DFT (LDA) gives tetragonal FeCoPt (space group I4mm) (on the lattice of FeCoNi) a magnetic moment of 0.40 Bohr magnetons per atom.

PBE+U gives Rb2Ni4Zn2O7 (space group P42/mnm) a magnetic moment of 0.00 Bohr magnetons per atom.

DFT-PBE gives an atomically thin sheet of CeTe3 (-1% biaxial strain in its plane) (remark: doubtful) a magnetic moment of 0.18 Bohr magnetons per atom.

optB88-vdW predicts that orthorhombic Fe3Co3Pt2 (space group Pmmm) has a magnetic moment of 1.76 Bohr magnetons per atom.